Simulation summary

NaMo(PO4)F in C2/c by r2SCAN → E_form -2.36 eV per atom
V2SiO4 in Fd-3m by r²SCAN+U → E_form -2.61 eV per atom
Nb2Si2SbTe in P4mm by r2SCAN → E_form -0.41 eV per atom
Sc3AsO6 in Pbca by r²SCAN+rVV10 → E_form -3.15 eV per atom
CoSiTe4 in P2_1 by r²SCAN+rVV10 → E_form -0.09 eV per atom
Y3SnB in Pm-3m by r²SCAN+rVV10 → E_form -0.61 eV per atom
Sr2BC5 in C2 by r²SCAN+rVV10 → E_form -0.19 eV per atom
BaNi2Fe2N4 in C2/c by r2SCAN → E_form -0.27 eV per atom